Calculated properties

| Compound | Space group | experiment | Theory | B_0 [GPa] |
|---|---|---|---|---|
| SnSi11 | P3m1, no. 156 | - | PBEsol | 86 |
| face-centered cubic Mg | - | Mg (P63/mmc): bulk modulus 35.7 GPa | EAM (force field) | 38 |